First-principles data

Formula & Space group & Functional & Result \\
\hline
Cu3 Na3 O2 Te1 & R-3m & r²SCAN & enthalpy of formation -0.68 eV/atom \\
Br1 Cs1 I2 & R3m & G0W0 from r2SCAN & calculated difference between the direct and fundamental G0W0 band gaps without excitonic effects 0.35 eV \\